Calculations on intermetallic Ru₂CuAl₆ in C2/m, #12 with PBEsol yield an electronic density of states near the Fermi level (within about 0.2 eV) of 0.212 states/eV per atom. Calculations on the intermetallic Ba₅Sr₄Mg (110) surface in P4/mmm, #123 (12.3 Å slab) with LDA (remark: doubtful) yield an electronic density of states near the Fermi level (within about 0.2 eV) of 1.534 states/eV per atom. With HSE06, we obtain for the (001) surface of TaNb2W8 in C2/m (20.6 Å film) an electronic density of states near the Fermi level (within about 0.2 eV) of 0.436 states/eV per atom. With r²SCAN, we obtain for Co2PtNi4 in Imm2 an electronic density of states near the Fermi level (within about 0.2 eV) of 0.959 states/eV per atom, a spin polarization near the Fermi level of -67.99 % and a largest on-site spin moment of 2.006 Bohr magnetons. Calculations on the (001) facet of tantalum niobium silicide (TaNb₂Si₆) in C222, #21 (6.6 Å slab) with WC yield an electronic density of states near the Fermi level (within about 0.2 eV) of 0.852 states/eV per atom. Calculations on VMnFeCo in F-43m with PBEsol (remark: doubtful) yield an electronic density of states near the Fermi level (within about 0.2 eV) of 0.442 states/eV per atom, a Fermi-surface average of v_F of 2.623 10⁵ m/s, a spin polarization near the Fermi level of -36.01 % and a largest on-site spin moment of 2.162 Bohr magnetons. Calculations on a slab cut parallel to the (100) plane of intermetallic PdAu₄In (about 9 Å thick, orientation given in the ordered crystal's axes, with nickel in place of the outermost gold) with MGGAC (remark: doubtful) yield an electronic density of states near the Fermi level (within about 0.2 eV) of 0.647 states/eV per atom. Calculations on the (010) facet of calcium gold germanide (Ca₂AuGe₂) in C2/m, #12 (8.9 Å slab) with vdW-DF3-opt1 yield an electronic density of states near the Fermi level (within about 0.2 eV) of 0.432 states/eV per atom.